## (101) surface of α-cristobalite SiO₂ with 4.9 Q³ silanols/nm², band of the torsion of OH bonded to Si (one mode per cell) at the reacting site after the step O-HfCl3* + NH3 → O-HfCl2(NH2)* + HCl (earlier: HfCl4 binds at O-H and loses Cl as HCl), computational cell 1.6 nm² in area
r2SCAN+rVV10 results
remark: not checked against measurements; the product may have lower forms
infrared intensity (per cell, field normal to the surface): 0.2 km/mol